DFT results

CdMn3Br8 (space group No. 166), temperature: 300 K; r²SCAN+U+rVV10; 50% thermal conductivity accumulation frequency at 100 nm grain size 39 cm^-1; 90% thermal conductivity accumulation frequency at 100 nm grain size 92 cm^-1
FeRh2Se4 (space group No. 12), temperature: 600 K; r2SCAN; 50% thermal conductivity accumulation frequency at 100 nm grain size 63 cm^-1; 90% thermal conductivity accumulation frequency at 100 nm grain size 133 cm^-1
K2MoO2S2 (space group No. 15), temperature: 300 K; r²SCAN+rVV10; 50% thermal conductivity accumulation frequency at 100 nm grain size 44 cm^-1; 90% thermal conductivity accumulation frequency at 100 nm grain size 119 cm^-1
huntite-type YGa3(BO3)4 (space group No. 155), temperature: 600 K; r2SCAN; 50% thermal conductivity accumulation frequency at 100 nm grain size 114 cm^-1; 90% thermal conductivity accumulation frequency at 100 nm grain size 334 cm^-1
CaMgCoF6 (space group No. 163), temperature: 300 K; r²SCAN+U; 50% thermal conductivity accumulation frequency at 100 nm grain size 85 cm^-1; 90% thermal conductivity accumulation frequency at 100 nm grain size 237 cm^-1
antifluorite Li6CoO4, temperature: 600 K; r²SCAN+U; 50% thermal conductivity accumulation frequency at 100 nm grain size 99 cm^-1; 90% thermal conductivity accumulation frequency at 100 nm grain size 400 cm^-1
raspite-type PbWO4, temperature: 300 K; r2SCAN; 50% thermal conductivity accumulation frequency at 100 nm grain size 42 cm^-1; 90% thermal conductivity accumulation frequency at 100 nm grain size 380 cm^-1
beta-Li3AsO4, temperature: 600 K; r2SCAN; 50% thermal conductivity accumulation frequency at 100 nm grain size 100 cm^-1; 90% thermal conductivity accumulation frequency at 100 nm grain size 277 cm^-1
Ca4Al6O12Te (space group No. 217), temperature: 300 K; r2SCAN; 50% thermal conductivity accumulation frequency at 100 nm grain size 104 cm^-1; 90% thermal conductivity accumulation frequency at 100 nm grain size 413 cm^-1
CaMnO3 (space group No. 148), temperature: 300 K; r²SCAN+U; 50% thermal conductivity accumulation frequency at 100 nm grain size 103 cm^-1; 90% thermal conductivity accumulation frequency at 100 nm grain size 272 cm^-1
NaPrTe2 (space group No. 227), temperature: 300 K; r²SCAN+rVV10; 50% thermal conductivity accumulation frequency at 100 nm grain size 38 cm^-1; 90% thermal conductivity accumulation frequency at 100 nm grain size 106 cm^-1
Mg2CoF6 (space group R3), at 600 K; r²SCAN+U; 50% thermal conductivity accumulation frequency at 100 nm grain size 78 cm^-1; 90% thermal conductivity accumulation frequency at 100 nm grain size 221 cm^-1
KFe2Se3 (space group No. 63), temperature: 300 K; r2SCAN; 50% thermal conductivity accumulation frequency at 100 nm grain size 89 cm^-1; 90% thermal conductivity accumulation frequency at 100 nm grain size 252 cm^-1
La2O(CN2)2 (space group No. 15), temperature: 300 K; r2SCAN; 50% thermal conductivity accumulation frequency at 100 nm grain size 61 cm^-1; 90% thermal conductivity accumulation frequency at 100 nm grain size 170 cm^-1
Ru4Si3 (space group Pnma), at 600 K; r2SCAN; 50% thermal conductivity accumulation frequency at 100 nm grain size 76 cm^-1; 90% thermal conductivity accumulation frequency at 100 nm grain size 198 cm^-1
Zn2Al3CrO8 (space group R-3m), at 300 K; r²SCAN+U; 50% thermal conductivity accumulation frequency at 100 nm grain size 130 cm^-1; 90% thermal conductivity accumulation frequency at 100 nm grain size 326 cm^-1
Hf2FePtSb2 (space group I-42d), at 300 K; r2SCAN; 50% thermal conductivity accumulation frequency at 100 nm grain size 70 cm^-1; 90% thermal conductivity accumulation frequency at 100 nm grain size 146 cm^-1
Rb2LuScS4 (space group No. 164), temperature: 300 K; r²SCAN+rVV10; 50% thermal conductivity accumulation frequency at 100 nm grain size 75 cm^-1; 90% thermal conductivity accumulation frequency at 100 nm grain size 207 cm^-1
ZnSiP (space group C2/m), at 600 K; r2SCAN; 50% thermal conductivity accumulation frequency at 100 nm grain size 132 cm^-1; 90% thermal conductivity accumulation frequency at 100 nm grain size 288 cm^-1
cubic NaSbO3 (space group No. 227), temperature: 300 K; r2SCAN; 50% thermal conductivity accumulation frequency at 100 nm grain size 80 cm^-1; 90% thermal conductivity accumulation frequency at 100 nm grain size 323 cm^-1
CaNi(CO3)2 (space group No. 148), temperature: 600 K; r²SCAN+U; 50% thermal conductivity accumulation frequency at 100 nm grain size 93 cm^-1; 90% thermal conductivity accumulation frequency at 100 nm grain size 226 cm^-1
MgNi2AsO6 (space group No. 1), temperature: 600 K; r²SCAN+U; 50% thermal conductivity accumulation frequency at 100 nm grain size 112 cm^-1; 90% thermal conductivity accumulation frequency at 100 nm grain size 247 cm^-1
KAgO (space group No. 139), temperature: 300 K; r2SCAN; 50% thermal conductivity accumulation frequency at 100 nm grain size 44 cm^-1; 90% thermal conductivity accumulation frequency at 100 nm grain size 116 cm^-1
BaMn2O(PO4)2 (space group C2), at 600 K; r²SCAN+U; 50% thermal conductivity accumulation frequency at 100 nm grain size 61 cm^-1; 90% thermal conductivity accumulation frequency at 100 nm grain size 198 cm^-1